Simulation summary

Calculations on a neutral N vacancy (site 5 of 8) in Ga2AlB5N8 (Pm) (32-atom cell) with PBEsol (remark: doubtful) yield a cell spin magnetic moment of 0.123 μ_B and a highest spin moment of any atom of 0.019 μ_B. With LDA, we obtain for a Br dopant on an O site (BrO) in cubic magnesium oxide (MgO2) (Pa-3) (sublattice concentration 1/32) a cell spin magnetic moment of 1 μ_B and a highest spin moment of any atom of 0.579 μ_B. With optPBE-vdW, we obtain for a neutral As vacancy (next to 3 Al and 1 In) in InGaAlAs3 (P3m1) (24-atom cell) (remark: doubtful: the moment doesn't fit the electron count, so bands are partly filled on this k-mesh) a cell spin magnetic moment of 0.888 μ_B and a highest spin moment of any atom of 0.043 μ_B. With PBEsol, we obtain for Sb substituting for Se in La2OSe2 (Ibam) (1 in 12) a cell spin magnetic moment of 1 μ_B and a highest spin moment of any atom of 0.216 μ_B. Calculations on a neutral missing Sr atom (VSr) in tetragonal Ba2SrNBi (P4/mmm) (periodic cell with 30 atoms) with r2SCAN+D3(BJ)-ATM (remark: doubtful) yield a cell spin magnetic moment of 0.500 μ_B and a highest spin moment of any atom of 0.253 μ_B. Calculations on a Mn dopant on a W site (MnW) (next to 6 Mo and 2 W) in monoclinic W5Mo7 intermetallic (C2/m) (sublattice concentration 1/15) with r2SCAN+rVV10 (remark: doubtful) yield a cell spin magnetic moment of 2.864 μ_B. With vdW-DF-cx, we obtain for a neutral Li vacancy in LiMgCl2Br (P21/m) (30-atom cell) a cell spin magnetic moment of 0.916 μ_B and a highest spin moment of any atom of 0.191 μ_B. With r2SCAN, we obtain for a neutral missing Mn atom (VMn) in tetragonal rubidium manganese bromide (Rb3Mn2Br7) (I4/mmm) (periodic cell with 24 atoms) (remark: not the ground state) a cell spin magnetic moment of 13 μ_B and a highest spin moment of any atom of 4.315 μ_B. With r2SCAN, we obtain for N substituting for O (site 6 of 7) in PbZr3O7 (P21/m) (1 in 28) a cell spin magnetic moment of 1 μ_B and a highest spin moment of any atom of 0.119 μ_B. Calculations on a Mn dopant on a Fe site (MnFe) in calcite-type FeBO3 (sublattice concentration 1/8) with PBEsol yield a cell spin magnetic moment of 1.005 μ_B and a highest spin moment of any atom of 3.821 μ_B. Calculations on a Sc dopant on a Ba site (ScBa) (6-fold site) in mazorite (Ba3P2O8) (Sc doping level: 16.7%) with PBE0-1/3 yield a cell spin magnetic moment of 1 μ_B. With r2SCAN+rVV10, we obtain for triclinic Ba6Ni2SiO7 (P1) (well-separated dopants) a cell spin magnetic moment of 6 μ_B and a highest spin moment of any atom of 1.405 μ_B. Calculations on a N dopant on a S site (NS) (site 3 of 4) in trigonal titanium tin sulfide (TiSn3S8) (P-3m1) (sublattice concentration 1/24) with r2SCAN+rVV10 yield a cell spin magnetic moment of 1 μ_B and a highest spin moment of any atom of 0.589 μ_B. Calculations on a P dopant on a S site (PS) (2-fold site) in monoclinic PtGeS2Se (C2/m) (P doping level: 5%) with Hartree-Fock yield a cell spin magnetic moment of 1 μ_B and a highest spin moment of any atom of 0.421 μ_B. Calculations on a neutral missing Cd atom (VCd) (next to 4 Te) in monoclinic MgCd4Se2Te3 (Cm) (periodic cell with 30 atoms) with PBEsol (remark: doubtful: the moment doesn't fit the electron count, so bands are partly filled on this k-mesh) yield a cell spin magnetic moment of 0.531 μ_B and a highest spin moment of any atom of 0.069 μ_B. With PBEsol+SOC, we obtain for a neutral O vacancy (3-fold site) in NiVO4 (C2/c) (36-atom cell) (remark: doubtful: the moment doesn't fit the electron count, so bands are partly filled on this k-mesh) a cell spin magnetic moment of 6.135 μ_B, a highest spin moment of any atom of 0.982 μ_B and a maximum magnitude of the site-projected orbital moment of 0.099 μ_B. With MS-B86bl, we obtain for neutral antisite Pb on the Te sublattice (PbTe) (site 3 of 4) in monoclinic Pb5SnS2Te4 (Pm) (periodic cell with 24 atoms) (remark: doubtful: the moment doesn't fit the electron count, so bands are partly filled on this k-mesh) a cell spin magnetic moment of 1.452 μ_B and a highest spin moment of any atom of 0.234 μ_B. Calculations on a neutral missing Ba atom (VBa) in rhombohedral barium zinc chromium oxide (BaZnCr2O8) (R-3) (periodic cell with 48 atoms) with r2SCAN+rVV10 yield a cell spin magnetic moment of 2 μ_B and a highest spin moment of any atom of 0.131 μ_B. With PBEsol+D3(BJ), we obtain for an Al dopant on a Zn site (AlZn) in monoclinic magnesium cadmium zinc telluride (MgCd2ZnTe4) (Pm) (sublattice concentration 1/4) (remark: doubtful) a cell spin magnetic moment of 0.000 μ_B and a highest spin moment of any atom of 0.000 μ_B. With BLYP+D3, we obtain for a Rb dopant on a Ba site (RbBa) in triclinic BaZnP2O7 (P-1) (sublattice concentration 1/4) a cell spin magnetic moment of 0.993 μ_B and a highest spin moment of any atom of 0.091 μ_B. With r2SCAN, we obtain for a neutral C interstitial in CeIrAlH2 (P63/mmc) (30-atom cell) (remark: doubtful) a cell spin magnetic moment of 5.642 μ_B. With LDA, we obtain for a Te dopant on an I site (TeI) (site 3 of 3) in orthorhombic Ti2BrI5 (Amm2) (sublattice concentration 1/20) (remark: doubtful: differences from other cells or methods may come from unequal k-meshes, smearings or other settings) a cell spin magnetic moment of 2.998 μ_B and a highest spin moment of any atom of 0.618 μ_B. With r2SCAN, we obtain for an As dopant on a Te site (AsTe) in tetragonal Na5CuO2Te (P4/mmm) (sublattice concentration 1/4) (remark: doubtful: two programs disagree under PBEsol) a cell spin magnetic moment of 1 μ_B. With PBEsol, we obtain for a neutral missing P atom (VP) in monoclinic cesium rubidium gold phosphide (CsRbAuP) (P21/m) (periodic cell with 32 atoms) (remark: doubtful) a cell spin magnetic moment of 0.250 μ_B and a highest spin moment of any atom of 0.013 μ_B. With r2SCAN+rVV10, we obtain for a K dopant on a Sr site (KSr) in rhombohedral BaSrNCl (R3m) (sublattice concentration 1/7) a cell spin magnetic moment of 1 μ_B and a highest spin moment of any atom of 0.269 μ_B. Calculations on Er substituting for In in InN (F-43m) (1 in 16) with PBEsol yield a cell spin magnetic moment of 3.074 μ_B and a highest spin moment of any atom of 2.867 μ_B. Calculations on a Fe dopant on a Ge site (FeGe) in alpha-GeTe (Fe doping level: 3.7%) with PBEsol yield a cell spin magnetic moment of 4 μ_B and a highest spin moment of any atom of 3.085 μ_B. With PBEsol, we obtain for a Nb dopant on a Ca site (NbCa) in cubic calcium fluoride (CaF2) (Fm-3m) (Nb doping level: 7.69%) (remark: doubtful: a missing or small moment may come from starting with too little spin, or none) a cell spin magnetic moment of 1 μ_B and a highest spin moment of any atom of 0.651 μ_B. With r2SCAN, we obtain for N substituting for O in SrLa2RuO6 (R-3) (1 in 24) a cell spin magnetic moment of 9 μ_B and a highest spin moment of any atom of 1.501 μ_B. Calculations on P substituting for O (site 2 of 2) in ScInO3 (R3) (1 in 24) with r2SCAN+rVV10 yield a cell spin magnetic moment of 1 μ_B and a highest spin moment of any atom of 0.436 μ_B. With r2SCAN, we obtain for a neutral F interstitial in BaLa2S4 (Cmcm) (28-atom cell) a cell spin magnetic moment of 0.970 μ_B and a highest spin moment of any atom of 0.138 μ_B. With PBEsol, we obtain for a neutral Ca self-interstitial (Ca(i)) in orthorhombic barium calcium zinc sulfide (BaCaZnS3) (Cmcm) (periodic cell with 36 atoms) (remark: doubtful) a cell spin magnetic moment of 0.249 μ_B and a highest spin moment of any atom of 0.017 μ_B.